First-principles data

| Compound | System | Theory | Remark | Reaction energy for uptake of the ligand [eV] |
|---|---|---|---|---|
| fluorinated α-Al2O3(0001), with 10.2 F per nm² | reaction Al(CH3)* + F* + Al(CH3)3(g) → Al(CH3)2* + AlF(CH3)2(g) at a top Al atom (originally bonded to 3 F and 3 O), in a rebuilt form of the surface, 1.37 nm² cell | RPBE//r2SCAN+rVV10 | not checked against measurements; a state may be metastable; the starting site has a lower form; the surface has many rebuilt forms, and lower ones may exist | 1.12 |
| am-HfO2 with 6.7 F per nm² of surface | reaction HfI2* + F* + HI(g) → HfI3* + HF(g) at a top Hf atom (originally bonded to 5 F and 1 O), in-plane supercell area: 1.19 nm2 | r2SCAN+rVV10 | not checked against measurements; a state may be metastable; one patch of a glass that a learned potential made; the surface is metastable, as it has a lower form | 0.50 |
| five-coordinate site of α-AlF3(01-12) | reaction Al* + F* + HNMe2(g) → Al(NMe2)* + HF(g) at a top Al atom (originally bonded to 5 F), in-plane supercell area: 1.92 nm2 | HSE06-D3(BJ)//r2SCAN+rVV10 | not checked against measurements; a state may be metastable | 1.22 |
| β-ZrF4(100) | reaction Zr* + F* + Al(CH3)3(g) → Zr(CH3)* + AlF(CH3)2(g) at a top Zr atom (originally bonded to 6 F), 1.54 nm² cell | rev-vdW-DF2//r2SCAN+rVV10 | not checked against measurements | 0.29 |